| Compound | Symmetry | System | Functional | Remark | Result |
|---|---|---|---|---|---|
| diamond cubic Si | Fd-3m | N_Si-C_i associate, charge -1, C1 symmetry, local vibrational mode: the highest of 5 | RPBE at r2SCAN's lattice | - | harmonic vibrational frequency (64-site supercell, single k-point) 832 1/cm |
| Q³ α-cristobalite SiO2(101) surface (4.9 SiOH nm⁻²) | - | band of the bend of CH bonded to two C and Hf (the 4th highest in wavenumber of 5 such; 2 modes per cell) at the reacting site before the step O-Hf(C5H5)(NMe2)2* → O-HfH(C5H5)(NMe2)* + MeN=CH2 (earlier: HfCp(NMe2)3 binds at O-H and loses NMe2 as HNMe2), 1.6 nm² cell | r2SCAN+rVV10 | such values missed their lab check in r2SCAN+rVV10 | ω_harm (intensity-weighted mean) 908 1/cm; harmonic wavenumber with deuterium substituted for hydrogen 731 1/cm |